{"formula": "H-Si(100) (2×1, singly terminated dimer atoms) relative to a-SiO2 at a surface OH coverage of 4.1 nm⁻²", "case": "initial uptake of tricarbonyl(trimethylenemethane)ruthenium after the inhibitor (dimethylamino)trimethylsilane (100 Pa; a full layer wherever it stays), under 10 Pa of precursor", "xc": "transition-state theory on rev-vdW-DF2//r²SCAN+rVV10 (no better than guessing on published processes)", "remark": "this method missed its lab check on sticking probabilities; first steps on ideal surfaces, not a film's selectivity; one patch of a glass that a learned potential made; the limits are for a further step that takes 1 s or no time; the reference surface relaxed to a lower form; the slab has a lower form; this approach missed its lab check on selectivity; uptake on H-terminated Si is rough; uptake on SiO2 is rough", "lower bound on log10 of the ratio of the uptake rate on H-terminated Si to that on SiO2 at 150 °C": 19.0, "lower bound on log10 of the ratio of the uptake rate on H-terminated Si to that on SiO2 at 250 °C": 15.8, "upper bound of log₁₀ of the uptake rate on hydrogen-terminated silicon relative to SiO2 at 150 °C": 24.3, "upper bound of log₁₀ of the uptake rate on hydrogen-terminated silicon relative to SiO2 at 250 °C": 21.4}